We ran r2SCAN on the 197Au Mössbauer parameters of AuRhS₂ (P2/c, monoclinic) and found that its quadrupole splitting (Au) is -4.25 mm/s, its field gradient Vzz (Au) is -39.8 ×10²¹ V/m² and its field gradient's asymmetry (Au) is 0.21.
We ran r2SCAN on the 193Ir Mössbauer parameters of La₆CoRh₂Ir (R3, rhombohedral) and found that its quadrupole splitting (Ir) is -2.05 mm/s, its field gradient Vzz (Ir) is -13.3 ×10²¹ V/m² and its field gradient's asymmetry (Ir) is 0.00.
When the 197Au Mössbauer parameters of Ni₃Au₂Zn₄ (C2/m, monoclinic) is calculated with r2SCAN, the quadrupole splitting (Au) is 1.38 mm/s, the field gradient Vzz (Au) is 12.7 ×10²¹ V/m² and the field gradient's asymmetry (Au) is 0.42.
We ran r2SCAN on the 197Au Mössbauer spectrum of Ca2AuIn3 (Pmm2) and found that its quadrupole splitting (Au) is 4.11 mm/s, its field gradient Vzz (Au) is 38.7 ×10²¹ V/m² and its field gradient's asymmetry (Au) is 0.09.
When the 197Au Mössbauer parameters of La₃Au₂Zn₄ (C2/m, monoclinic) is calculated with r2SCAN, the quadrupole splitting (Au) is 4.48 mm/s, the field gradient Vzz (Au) is 42.2 ×10²¹ V/m² and the field gradient's asymmetry (Au) is 0.05.
When the 193Ir Mössbauer parameters of Mg₂Ir₂Zn (Immm, orthorhombic) is calculated with r2SCAN, the quadrupole splitting (Ir) is -4.67 mm/s, the field gradient Vzz (Ir) is -28.5 ×10²¹ V/m² and the field gradient's asymmetry (Ir) is 0.61.
We ran r2SCAN on the 197Au Mössbauer parameters of DyAu₂Si₂ (I4/mmm, tetragonal) and found that its quadrupole splitting (Au) is -1.28 mm/s, its field gradient Vzz (Au) is -12.1 ×10²¹ V/m² and its field gradient's asymmetry (Au) is 0.00.
When the 193Ir Mössbauer parameters of IrSnP (P2₁/c, monoclinic) is calculated with r2SCAN, the quadrupole splitting (Ir) is -0.55 mm/s, the field gradient Vzz (Ir) is -3.32 ×10²¹ V/m² and the field gradient's asymmetry (Ir) is 0.69.
When the 193Ir Mössbauer spectrum of TlNi2IrO6 (R3) is calculated with r2SCAN, the quadrupole splitting (Ir) is 0.82 mm/s, the field gradient Vzz (Ir) is 5.31 ×10²¹ V/m² and the field gradient's asymmetry (Ir) is 0.00.
We ran r2SCAN on the 197Au Mössbauer parameters of AuSn₂P (R3̄m, rhombohedral) and found that its quadrupole splitting (Au) is -1.26 mm/s, its field gradient Vzz (Au) is -11.9 ×10²¹ V/m² and its field gradient's asymmetry (Au) is 0.00.
When the 193Ir Mössbauer parameters of Sc₂NiIr (P4/mmm, tetragonal) is calculated with r2SCAN, the quadrupole splitting (Ir) is 1.07 mm/s, the field gradient Vzz (Ir) is 6.92 ×10²¹ V/m² and the field gradient's asymmetry (Ir) is 0.00.
We ran r2SCAN on the 197Au Mössbauer parameters of Y₃Mg₃PtCuAu (P6̄, hexagonal) and found that its quadrupole splitting (Au) is 2.06 mm/s, its field gradient Vzz (Au) is 19.4 ×10²¹ V/m² and its field gradient's asymmetry (Au) is 0.00.
When the 197Au Mössbauer spectrum of Hg2AuInS4 (I-42m) is calculated with r2SCAN+rVV10, the quadrupole splitting (Au) is 0.46 mm/s, the field gradient Vzz (Au) is 4.32 ×10²¹ V/m² and the field gradient's asymmetry (Au) is 0.00.
When the 197Au Mössbauer parameters of Ta₃Nb₃Au (P1̄, triclinic) is calculated with r2SCAN, the quadrupole splitting (Au) is 0.99 mm/s, the field gradient Vzz (Au) is 8.73 ×10²¹ V/m² and the field gradient's asymmetry (Au) is 0.64.
When the 193Ir Mössbauer spectrum of ZrIrPtZn (I-4m2) is calculated with r2SCAN, the quadrupole splitting (Ir) is 1.15 mm/s, the field gradient Vzz (Ir) is 7.49 ×10²¹ V/m² and the field gradient's asymmetry (Ir) is 0.00.
When the 197Au Mössbauer parameters of Ca₅Au₂Sb₅ (C2/m, monoclinic) is calculated with r2SCAN+rVV10, the quadrupole splitting (Au) is 3.64 mm/s, the field gradient Vzz (Au) is 34.3 ×10²¹ V/m² and the field gradient's asymmetry (Au) is 0.05.